Simulation summary

DFT (r2SCAN) run on monoclinic ZrO2 [P21/c], interstitial Co (remark: a lower state may be missing) finished: on-site magnetic moment of Co in the +3 charge state, integrated over the PAW sphere = 1.77 Bohr magnetons, on-site magnetic moment of Co in the +2 charge state, integrated over the PAW sphere = 1.01 Bohr magnetons, on-site magnetic moment of Co in the 0 charge state, integrated over the PAW sphere = 1.31 Bohr magnetons
rev-vdW-DF2 run on surface reaction RuF2* + H* ⟶ RuF* + HF* on the Ru(0001) slab (remark: this method missed its lab check; a lower path, on which other bonds change too, may exist) finished: activation energy E_a (reference: reactants adsorbed separately) = 1.13 eV